Formula	Symmetry	Theory	Cell volume per atom [Å³/atom]
NbAl5	Amm2	LDA	15.9